1. titanium vanadium silicide (Ti₂VSi₆) (space group C222), (001) surface, 6.5 Å film: DFT (PBEsol) density of states N(E) averaged over approximately E_F ± 0.2 eV 0.921 states/eV per atom
2. cadmium tin telluride (CdSn₄Te₅) (space group I4), (110) surface, 20.9 Å film: r²SCAN+SOC density of states N(E) averaged over approximately E_F ± 0.2 eV 0.092 states/eV per atom
3. Ta-Cr-Ru compound Ta₆CrRu (space group I4/mmm), Fe substituting for Ru (Fe_Ru), 1 in 4: hybrid DFT (HSE06) density of states N(E) averaged over approximately E_F ± 0.4 eV 0.545 states/eV per atom
4. Bi₂SO₆ (001) (space group C2/c), 15.6 Å film: DFT (r2SCAN) E_vac − E_CBM 2.32 eV
5. Ta-Nb-Ir compound Ta₂NbIr (space group P4₂/mmc), neutral Ir vacancy (V_Ir), 32-atom cell: DFT (r2SCAN) density of states N(E) averaged over approximately E_F ± 0.4 eV 0.683 states/eV per atom
6. Si₃CSn₂ (space group Cm): PET-OMAD-S (machine-learned potential) V/N 20.1 Å3/atom
7. cesium platinum hydride (Cs₂PtH₄) (space group P4₂/mnm), Cu substituting for Pt (Cu_Pt), 1 in 4: DFT (PBEsol) M_tot per cell 1 μB, largest on-site spin moment 0.232 μB
8. cadmium sulfide (CdS) (space group Pmmn), (010) surface, 12.7 Å film: DFT (PBEsol) E_vac − E_CBM 4.43 eV; vs observed: CdS (P63mc): electron affinity 4.5 eV (approximate value)
9. lithium palladium bromide (Li₂PdBr₆) (space group P-31m): rVV10 calculated largest energy gap near the Fermi level 0.901 eV, calculated occupied-unoccupied gap 0.901 eV
10. cesium potassium cobalt oxide (CsK₂CoO₂) (space group I4/mmm), neutral Cs vacancy (V_Cs), 30-atom cell: DFT (PBEsol) M_tot per cell 11 μB, largest on-site spin moment 1.758 μB
11. copper silver zinc bromide (CuAgZnBr₄) (space group P222): DFT (LDA) (remark: doubtful: it includes the strain energy of another functional's geometry) energy relative to the composition-weighted average of Cu₂ZnBr₄ and Ag₂ZnBr₄ in their P-42m forms 4.326 meV per atom
12. ordered Sr₂Mg₀.₅Zn₀.₅Sb₁.₅As₀.₅ (space group Cm): DFT (r2SCAN) V/N 32.1 Å3/atom